free-standing (011) slab of polar orthorhombic (Pca21) HfO2 with 8 cation layers, polar direction c, 37 Å² surface cell with 2 H⁺ attached to the negative face and 2 OH⁻ to the positive face by one-shot HSE06 on r2SCAN+rVV10 orbitals and geometries (remark: not checked against measurements; it may have no barrier to the lower form; sensitive to the arrangement of H; only metastable; the k-mesh can miss a band edge) -> ionization energy I at the face with positive polarization charge 6.82 eV, IE of the P⁻ face 6.12 eV, electron affinity (positive polarization face) 1.80 eV, EA (negative polar face) 1.09 eV, calculated band-gap energy (counting any surface states) 5.03 eV
a free-standing (001) film of 3 cation layers cut from polar orthorhombic (Pca21) ZrO2, polar axis c, with 2 H2O taken up on each face and 1 × (H⁺ taken off on the positive face and H⁺ added on the negative face) per 27 Å² cell by r2SCAN+rVV10 (remark: the same calculation in HSE06 missed its lab check; sensitive to the arrangement of H; the k-mesh can miss a band edge) -> IP (bulk VBM, P⁺ surface) 6.14 eV, IP (bulk VBM, P⁻ surface) 5.81 eV
freestanding (001)-oriented monoclinic Hf0.5Zr0.5O2 (P21/c) thin film with a thickness of 6 cation layers, alternating Hf and Zr planes, 2 H2O adsorbed per 27 Å² cell on each surface by r2SCAN+rVV10 (remark: the same calculation in HSE06 missed its lab check; sensitive to the arrangement of H; the k-mesh can miss a band edge) -> bulk-referenced ionization potential on the side with the higher vacuum level 6.46 eV, ionization energy from the bulk VBM at the surface with the lower vacuum level 6.21 eV